DFT results

Co7 Nb2, thin (001)-oriented layer, roughly 12 Å in thickness, outermost Co sites occupied by Cu / r2SCAN (remark: doubtful) / N(E) within ~0.2 eV of EF: 0.919 states/eV per atom / electron spin polarization in an energy window around EF: -39.50 % / maximum atom-resolved spin moment: 1.681 μB
Cu3 Ta1 Zn2 [No. 123], neutral vacant Ta site, periodic cell with 24 atoms / r²SCAN+SOC / N(E) within ~0.4 eV of EF: 0.430 states/eV per atom
Al1 Co3 Sc2 (10-10) [No. 194], film 8.7 angstroms in thickness / r2SCAN / computed band gap: 0.00 eV
Zr3RuO [Cmcm], (110) surface, 12.6 Å film / vdW-DF / N(E) within ~0.2 eV of EF: 0.779 states/eV per atom